{"formula": "RbAu3O2", "sg": "P-3m1", "case": "neutral Rb vacancy defect (Vac_Rb), 36-atom host supercell, chemical potentials taken from the elemental phases", "xc": "PET-OMAD-S (machine-learned potential)", "formation energy [eV]": 2.32}
{"formula": "Ga7P5As2", "sg": "Cm", "case": "Si on the P site (Si_P) (site 5 of 5), 1 of 15 replaced", "xc": "r2SCAN+D3(BJ)", "calculated widest gap near the Fermi level [eV]": 1.338, "calculated gap between filled and empty levels [eV]": 0.000}
{"formula": "Mo3B2", "sg": "P4/mbm", "measured": "a = 6, c = 3.15 Å (U3Si2 type)", "xc": "DFT (PBE)", "lattice constant a [Å]": 6.019, "lattice constant c [Å]": 3.159}
{"formula": "ordered Hf0.25Ti0.75O2", "sg": "Cm", "case": "Bi on the Ti site (Bi_Ti) (site 1 of 3), 1 of 9 replaced", "xc": "vdW-DF", "calculated gap between filled and empty levels [eV]": 0.116}
{"formula": "tantalum disulfide", "case": "neutral antisite S on the Ta sublattice (S_Ta) in a sheet, 36 atoms per supercell", "xc": "DFT (PBEsol)", "density of states within about 0.4 eV of the Fermi level [states/eV per atom]": 0.391}
{"formula": "ordered Sc0.5In0.5N", "sg": "P3m1", "case": "(11-20) surface, d_slab = 3.6 Å", "xc": "DFT (PBE)", "calculated band gap [eV]": 1.54}
{"formula": "ordered CsCl0.5Br0.5", "sg": "P4/mmm", "case": "Se on the Cl site (Se_Cl), 1 of 8 replaced", "xc": "HSE06+D3(BJ)", "calculated widest gap near the Fermi level [eV]": 3.345, "calculated gap between filled and empty levels [eV]": 1.556, "net spin moment of the cell [μB]": 1, "largest spin moment on one atom [μB]": 0.510}
{"formula": "MnCrGe2", "sg": "Fm-3m", "case": "(110) surface, d_slab = 6.2 Å", "xc": "DFT-LDA", "density of states within about 0.2 eV of the Fermi level [states/eV per atom]": 0.913, "spin polarisation near the Fermi level [%]": -17.96, "largest spin moment on one atom [μB]": 1.978}